First-principles data

the CH₂CC* → CH₂* + C2* reaction on silicon-terminated MnP-type RhSi(011) (axes b < a < c) was studied in rev-vdW-DF2 (remark: this method missed its lab check), where its activation barrier from the adsorbed reactant equals 1.26 eV.
Within r2SCAN+rVV10//rev-vdW-DF2, the decomposition of COH* into CO* and H* over Ni/Si-terminated NiSi(010) (lattice constants ordered b < a < c) (remark: the same calculation in rev-vdW-DF2 missed its lab check) is found to have an activation barrier from the adsorbed reactant of 0.48 eV.
the reaction Al(CH3CH(CH2)CH3)2(EtCp)* → Al(CH3CH(CH2)CH3)(EtCp)* + CH3CH(CH2)CH3* on Al/Ni-terminated NiAl(110) was studied in rev-vdW-DF2 (remark: this method missed its lab check), where its activation barrier from the adsorbed reactant equals 0.16 eV and its energy of the transition state relative to the gas-phase reactant equals -1.07 eV.
Within rev-vdW-DF2, the reaction Ni(CH3CH(CH2)NCHCHNCH(CH3)CH3)(iPr-dad)* → Ni(iPr-dad)* + CH3CH(CH2)NCHCHNCH(CH3)CH3* on Ni-terminated δ-Ni2Si(100) (axes b < a < c) (iPr-dad: 1,4-diisopropyl-1,4-diazabutadiene) (remark: this method missed its lab check; the barrier may be too low, as DFT didn't follow the whole path) is found to have an activation barrier from the adsorbed reactant of 0.34 eV.
Ti(CH₃)Cl₃* → Ti(CH₂)Cl₃* + H* on the Si-terminated C54-TiSi₂(111) surface was studied in r2SCAN+rVV10//rev-vdW-DF2 (remark: the same calculation in rev-vdW-DF2 missed its lab check), where its activation barrier from the adsorbed reactant equals 0.96 eV and its energy of the transition state relative to the gas-phase reactant equals -0.12 eV.
the elementary step CHOH* + * → COH* + H* on Ir(111) was studied in rev-vdW-DF2 (remark: this method missed its lab check), where its activation barrier from the adsorbed reactant equals 0.34 eV.
Within RPBE//rev-vdW-DF2, the reaction Cu(hfac)* → Cu(CF3C(O)CC(CF3)O)* + H* on Al-terminated θ-CuAl2(001) (hfac: hexafluoroacetylacetonate) (remark: the barrier may be too low, as DFT didn't follow the whole path) is found to have an activation barrier from the adsorbed reactant of 2.18 eV.
the reaction CNH2* → NH2* + C* on Si-terminated TiSi(210) (axes b < c < a) was studied in rev-vdW-DF2 (remark: this method missed its lab check), where its activation barrier from the adsorbed reactant equals 1.73 eV.
Within optB88-vdW//rev-vdW-DF2, the elementary step AlH(CH₃O)* + * → AlH* + CH₃O* on Al-terminated Al₃Ta(110) (remark: the same calculation in rev-vdW-DF2 missed its lab check; the saddle has no imaginary mode on a rigid slab; the top lies below the separated reactants or products) is found to have an activation barrier from the adsorbed reactant of 0.61 eV.
the elementary step CH₃NC(CH₃)(O)NCH₃* + * → CH₃NC(CH₃)O* + CH₃N* on Ni(111) was studied in optB88-vdW//rev-vdW-DF2 (remark: the same calculation in rev-vdW-DF2 missed its lab check), where its activation barrier from the adsorbed reactant equals 0.26 eV.
Within RPBE//rev-vdW-DF2, splitting of chemisorbed CH₃C(CH₂)NCHC into adsorbed CH₂C(CH₂)NCHC and a hydrogen adatom on Si-terminated NiSi₂(111) is found to have an activation barrier from the adsorbed reactant of 0.83 eV.
Within r2SCAN+rVV10//rev-vdW-DF2, the elementary step NH₂NH* + * → NH₂N* + H* on Ru(0001) (remark: the same calculation in rev-vdW-DF2 missed its lab check) is found to have an activation barrier from the adsorbed reactant of 1.33 eV.
the dissociation step *H₂ → 2 *H on the (110) facet of IrAl terminated by both Al and Ir was studied in optB88-vdW//rev-vdW-DF2 (remark: the same calculation in rev-vdW-DF2 missed its lab check; it probably has a faster way to split; the saddle is mainly another motion than the bond's breaking), where its activation barrier from the adsorbed reactant equals 0.13 eV and its energy of the transition state relative to the gas-phase reactant equals 0.08 eV.
SiHCl(a) → SiH(a) + Cl(a) on CoSi(100)-Co/Si was studied in RPBE//rev-vdW-DF2, where its activation barrier from the adsorbed reactant equals 0.20 eV.
Within rev-vdW-DF2, the reaction CH2CO* → CH2C* + O* on Rh(211) (remark: this method missed its lab check) is found to have an activation barrier from the adsorbed reactant of 0.59 eV and an energy of the transition state relative to the gas-phase reactant of -1.52 eV.
the reaction cyclo[CH(SiH)CHCHCHCH]* → (Cp)* + SiH* on Si-terminated Mo3Si(110) was studied in r2SCAN+rVV10//rev-vdW-DF2 (remark: the same calculation in rev-vdW-DF2 missed its lab check), where its activation barrier from the adsorbed reactant equals 0.62 eV.
Within r2SCAN+rVV10//rev-vdW-DF2, the elementary step AlH₂I* + * → AlH₂* + I* on Cu(111) (remark: the same calculation in rev-vdW-DF2 missed its lab check) is found to have an activation barrier from the adsorbed reactant of 0.03 eV and an energy of the transition state relative to the gas-phase reactant of -2.44 eV.
the elementary step SiCl₂I* + * → SiCl₂* + I* on tetragonal WSi₂(112) with Si termination was studied in rev-vdW-DF2 (remark: this method missed its lab check; the saddle has no imaginary mode on a rigid slab; the surface itself rearranges), where its activation barrier from the adsorbed reactant equals 0.10 eV.
B–C bond cleavage (BC* → B* + C*) on the (321) face of Mo was studied in optB88-vdW//rev-vdW-DF2 (remark: the same calculation in rev-vdW-DF2 missed its lab check; only an estimate, as no saddle converged), where its activation barrier from the adsorbed reactant equals 0.95 eV.
Within rev-vdW-DF2, the reaction Mo(NH)(OH)Cl* → Mo(NH)(OH)* + Cl* on Mo/N-terminated β-Mo2N(001) (remark: this method missed its lab check) is found to have an activation barrier from the adsorbed reactant of 0.09 eV.
Within rev-vdW-DF2, HCN(ads) → CN(ads) + H(ads) on Al-terminated γ-TiAl(110) (remark: this method missed its lab check) is found to have an activation barrier from the adsorbed reactant of 1.00 eV and an energy of the transition state relative to the gas-phase reactant of -1.53 eV.
Within optB88-vdW//rev-vdW-DF2, the reaction N2* → 2 N* on N-terminated ε-TaN(10-11) (remark: the same calculation in rev-vdW-DF2 missed its lab check) is found to have an activation barrier from the adsorbed reactant of 0.95 eV and an energy of the transition state relative to the gas-phase reactant of -0.83 eV.
CH₃C* dissociation into CH₃* and C* on the Si-terminated TaSi₂(101̄2) surface was studied in RPBE//rev-vdW-DF2 (remark: the surface itself rearranges), where its activation barrier from the adsorbed reactant equals 2.06 eV.
the reaction CHNH2* → NH2* + CH* on Si-terminated CoSi2(111) was studied in r2SCAN+rVV10//rev-vdW-DF2 (remark: the same calculation in rev-vdW-DF2 missed its lab check), where its activation barrier from the adsorbed reactant equals 0.87 eV.